First-principles data

1. diamond-cubic Ge [Fd-3m], N on Ge's site next to Si on Ge's site, in its lowest form at each charge: HSE06 formation energy relative to the unstrained crystal at -1.5% hydrostatic volume strain, defect charge 0 -161 meV, formation energy relative to the unstrained crystal at +1.5% hydrostatic volume strain, defect charge 0 150 meV, formation energy shift for q = 0 under -2% in-plane biaxial strain on (001), energetically preferred orientation -328 meV, formation energy shift for q = 0 under +2% in-plane biaxial strain on (001), energetically preferred orientation 206 meV, strain-induced shift in formation energy for the lowest-energy defect orientation, uniaxial stress along [110], -1% strain, q = 0 -125 meV, strain-induced shift in formation energy for the lowest-energy defect orientation, uniaxial stress along [110], +1% strain, q = 0 0 meV
2. Ru (ruthenium) [P6₃/mmc], interstitial carbon atom paired with a substitutional sulfur atom on the ruthenium site, 96-site supercell, 2.45 Å apart, sharing no host neighbours, C beside 5 Ru: r2SCAN V_rel(pair) − ΣV_rel(isolated defects) -0.3 Å3, maximum displacement d_max of the host atoms 0.19 angstrom, QTAIM atomic charge q(C) -0.75 e, minimum C-Ru distance 1.98 angstrom, QTAIM atomic charge q(S) -0.46 e, minimum S-Ru distance 2.19 angstrom
3. monoclinic (P21/c) Hf0.5Zr0.5O2 with Ba on 3.12% of the cation sites and W on 3.12% of the cation sites, stress-free, one quasi-random Hf15Zr15BaWO64 cell: PBEsol mean strain-clamped static permittivity, electronic plus ionic 20.9, smallest eigenvalue of the static ε_r tensor at zero strain change 17.0, middle eigenvalue of the static dielectric tensor at fixed strain 21.9, ε_max^S (static, largest principal value) 23.9
4. diffusion of the pair of substitutional Cl and a vacancy on Ni sites along the Σ9 (221)[1-10] symmetric tilt grain boundary in CsCl-type NiAl: PBEsol (remark: not checked against measurements; the defect's lowest form includes an antisite, and might come apart) segregation energy relative to the same defect in bulk NiAl (negative = favourable) -1.40 eV
5. H interstitial in amorphous Ga-Zn-O (Ga:Zn = 1:5), 150-atom sample no. 5: DD-PBE0 + transition-state theory with r2SCAN prefactors (remark: a learned potential made the glass; the activation energy is too high, to judge by measurements) log10 of the diffusion pre-exponential factor D_0 in cm²/s, charge state +1, 100 to 400 °C -0.2
6. ZnF₂(110) with a single ZnF₂ unit added, ligand transfer F* + SiHCl(CH3)2 → Cl* + SiHF(CH3)2, which hands Cl to the added Zn atom (originally bonded to 5 F), 1.65 nm² cell: HSE06-D3(BJ)//r2SCAN+rVV10 (remark: not checked against measurements) pre-reaction adsorption energy, negative for a bound state -1.06 eV, reaction energy before product desorption, relative to the separated reactants -1.54 eV, reaction energy from the separated reactants to the separated products, in the surface's lowest form found -0.83 eV
7. bixbyite indium oxide [Ia3̄], Al_In–N_O center, charge 0, spin 1/2, on the In site with 6 O at a mean 2.18 Å, about C1 symmetry, nucleus: O with 1 Al at 2.01 Å and 3 In at 2.21 to 2.26 Å, 2.68 Å from the atom with the most spin: HSE06 ¹⁷O principal hyperfine coupling constant (smallest in magnitude) -9.63 MHz, intermediate-magnitude principal value of the ¹⁷O hyperfine tensor -9.88 MHz, principal component of A(¹⁷O) with the largest absolute value -43.3 MHz, core correction A_1c to the ¹⁷O Fermi-contact hyperfine coupling 9.28 MHz
8. a-InGaZnO₄ obtained at a quenching rate of 3 K ps⁻¹, O atom (bonded to 3 Ga; 3.09 Å from the defect) at an O vacancy holding one H (charge -1; as H on metal; the missing O was bonded to 2 In and 1 Zn; nearest metals In at 1.8 Å, In at 1.9 Å, Zn at 2.2 Å, Ga at 3.3 Å and Zn at 3.5 Å): r2SCAN (remark: such values missed their lab check; a learned potential made the glass; it may ionize in a larger cell; metals trap two of the electrons, and in HSE06 such forms are almost never as stable as charge +1) ¹⁷O C_Q 5.25 MHz, EFG asymmetry parameter η 0.30
9. the reaction Rh(acac)(CO)2* → Rh(acac)(CO)* + CO* on Rh(211) precovered with 7.9 NH per nm², 1.78 nm² cell, acac: acetylacetonate: harmonic transition-state theory on optB88-vdW//rev-vdW-DF2 (remark: the same calculation in rev-vdW-DF2 missed its lab check on clean surfaces' barriers; the barrier may be too high, as the path starts above the reactants' lowest state; the layer rearranges into a higher form than its reference, and a lower one may exist; may be too fast, as any rise to the separated fragments isn't counted) log₁₀ of the forward rate constant k_f (s⁻¹) at 200 °C 8.5, log₁₀ of the forward rate constant k_f (s⁻¹) at 300 °C 9.4, log₁₀ of the forward rate constant k_f (s⁻¹) at 400 °C 9.9, log10(reaction probability per collision from the gas) at 300 °C, site blocking by the layer ignored 0.0
10. amorphous Ga-Zn oxide (Ga:Zn = 1:2), Ga atom (bonded to 4 O; 3.17 Å from the defect) at interstitial H (charge -1; as H on metal; nearest metals Zn at 1.6 Å, Zn at 1.8 Å, Ga at 3.2 Å, Ga at 3.4 Å and Zn at 3.5 Å): LAK on r2SCAN geometries (remark: such values missed their lab check; a learned potential made the glass; usually not the lowest form at this charge; includes a lasting rearrangement of the glass) ⁷¹Ga quadrupolar coupling constant C_Q 23.7 MHz
11. gaseous CuCl(OH2), name: aquachlorocopper: G0W0@ωB97X-D3(BJ)//ωB97X-D3(BJ) (remark: not checked against measurements) binding energy of the occupied level numbered 7 from the HOMO, degenerate sets counted once 18.2 eV, binding energy of the occupied level numbered 8 from the HOMO, degenerate sets counted once 21.6 eV, binding energy of the occupied level numbered 9 from the HOMO, degenerate sets counted once 22.5 eV, binding energy of the occupied level numbered 10 from the HOMO, degenerate sets counted once 35.2 eV
12. the reaction SiH3CH3* → CH3* + SiH3* on Si-terminated tetragonal WSi2(112) precovered with 18.5 W per nm², 1.24 nm² cell: RPBE//rev-vdW-DF2 (remark: an adsorbed state may be short-lived; it may split as it lands; the layer is metastable; only an estimate, as no saddle converged; further bonds break past the saddle) activation energy from the adsorbed reactant 0.16 eV
13. rhombohedral lanthanum aluminate, Ta_Al, with the pure elements as reservoirs: r2SCAN with HSE06 band edges (remark: not checked against measurements) formation energy ΔE_f with the Fermi level at the center of the bandgap 0.20 eV, preferred defect charge q with the electron chemical potential at mid-gap 2 e
14. amorphous oxide with a metal composition of In:Ga:Zn = 1:1:2, Zn atom (neighbours O at 1.92, 1.95, 2.02 and 2.17 Å; nearest metal Ga at 2.75 Å; 2.46 Å from the defect) at interstitial H (charge +1; as a hydroxyl; nearest metals Zn at 2.5 Å, Zn at 2.5 Å, In at 2.7 Å, In at 2.7 Å and In at 2.7 Å): r2SCAN (remark: such values missed their lab check; a learned potential made the glass; includes a lasting rearrangement of the glass) zinc-67 quadrupolar coupling C_Q 34.3 MHz, EFG asymmetry parameter η 0.53
15. amorphous In-Zn mixed oxide with a molar In-to-Zn ratio of 1:1, Zn atom (neighbours O at 1.97, 1.98, 2.02 and 2.10 Å; nearest metal Zn at 2.95 Å; 2.08 Å from the defect) at an O vacancy (charge +2; the missing O was bonded to 2 In and 2 Zn; nearest metals Zn at 2.1 Å, In at 2.3 Å, Zn at 2.5 Å, In at 3.0 Å and In at 3.6 Å): LAK on r2SCAN geometries (remark: such values missed their lab check; a learned potential made the glass; includes a lasting rearrangement of the glass) zinc-67 quadrupolar coupling C_Q 26.7 MHz, EFG asymmetry parameter η 0.31
16. β-Ga2O3 [C2/m], In on Ga's site next to Li on Ga's site, charge -1, spin 1/2, on the Ga site with 4 O at a mean 1.84 Å and the Ga site with 6 O at a mean 2.00 Å, about C1 symmetry, nucleus: Ga with 6 O at 1.92 to 2.07 Å, 1.98 Å from the atom with the most spin: r2SCAN on HSE06 geometries (remark: the isotropic part lacks core polarization; in a test radical the isotropic part was over 25% off the all-electron value) isotropic hyperfine parameter a(⁶⁹Ga) -71.8 MHz, b(⁶⁹Ga) (axial hf term, A∥ = a + 2b) -0.98 MHz